Within r²SCAN, Ti self-diffusion along the (10-11)[1-210] symmetric tilt grain boundary in hcp Ti (remark: this method missed its lab check; not relaxed in its magnetic state) is found to have an energy required to form a Ti vacancy of 1.43 eV.